According to r2SCAN + a Boltzmann size-effect model, B6Nb5 (Cmmm, orthorhombic) ((100) surface on top, current in-plane and orthogonal to [001], single-crystal, purely diffuse surfaces, a the shorter of the a and b axes) (remark: not checked against measurements; its bulk resistivity comes from a calculation that missed its lab check) has a resistivity of a 5 nm wide square wire at 295 K of 33.1 μΩ·cm, a resistivity of a 10 nm wide square wire at 295 K of 22.6 μΩ·cm and a resistivity of a 20 nm wide square wire at 295 K of 17.3 μΩ·cm. At the RPBE + a Boltzmann size-effect model level, Au2InLu2 (P4/mbm, tetragonal) ((111) surface orientation, in-plane transport direction orthogonal to [10-1], no grain boundaries, purely diffuse surface scattering) (remark: not checked against measurements; its bulk resistivity comes from a calculation that missed its lab check; the phonons aren't converged; the lattice has imaginary phonons at 295 K in one or more functionals) shows a resistivity of a 5 nm wide square wire at 295 K of 98.2 μΩ·cm, a resistivity of a 10 nm wide square wire at 295 K of 73.2 μΩ·cm and a resistivity of a 20 nm wide square wire at 295 K of 61.5 μΩ·cm.